Calculated properties

[GGA-PBEsol] tetragonal ordered Hf0.5Ti0.5N (space group #123), C_{N} center (next to 2 Hf and 4 Ti), 12.5% C doping: N(E) within ~0.4 eV of EF = 0.353 states/eV per atom
[GGA-PBE] monoclinic W3Ge2Si4 (space group #12) (remark: doubtful): N(E) within ~0.2 eV of EF = 0.142 states/eV per atom
[GGA-PBE] anti-rutile dititanium nitride: lattice constant a = 4.954 angstrom, c lattice constant = 3.034 angstrom; vs measured: a = 4.943, c = 3.036 Å (anti-rutile type, 298 K)
[GGA-PBEsol] MgAl2, (0001) film, about 7 Å thick ({111} on the underlying cubic axes), with Tl for the outermost Al: average distance from each atom to its closest neighbor = 2.960 angstrom, vertical height h between the lowest and highest atoms = 5.540 angstrom, minimum distance d_min from a substitution site to any atom in the rest of the slab = 3.255 angstrom
[PET-OMat-S (machine-learned potential)] Al4As3P (space group P-43m): G_Hill = 41.01 GPa, VRH Young's modulus = 103.1 GPa, frequency of the highest optical mode at Γ in the computed cell = 385.4 cm^-1, AlP–AlAs mixing energy (F-43m endmembers as reference) = 4.990 meV per atom, Poisson's ratio (Voigt–Reuss–Hill average) = 0.257, HV (empirical estimate) = 6.193 GPa
[GGA-PBEsol] cubic EuB6 (europium hexaboride) (space group #221), (1 1 0) face, 11.7 Å thick: surface formation energy = 3.2 J/m²
[GGA-PBEsol] In4Ga2AsP5 (space group Cm) (remark: doubtful: it relaxed to a cell whose proportions differ from the given one's by over 8%): CBM effective mass = 0.05 m_e
[GGA-PBEsol] Ga4TeSeS2, nanosheet (remark: doubtful): electron affinity (EA) = 4.0 eV
[GGA-PBE] NiAs-type PtSb(10-10) slab, 14.6 Å thick: surface formation energy = 0.6 J/m²
[GGA-PBE] orthorhombic Mn2AsPO8 (space group #38): average distance from As to its 4 nearest neighbors = 1.722 angstrom
[r2SCAN meta-GGA] ThAl4C4 (space group I4/m), Ge substituting for Al, 1 in 12: lattice constant a = 8.249 angstrom, c lattice constant = 3.316 angstrom, mean dopant–neighbour distance over the 4 closest atoms = 2.000 angstrom, relative change in mean atomic volume = 0.144 %
[GGA-PBE] monoclinic InCu3O2(1 0 0) slab (space group #3), 4.6 Å thick: calculated minimum direct band gap = 0.869 eV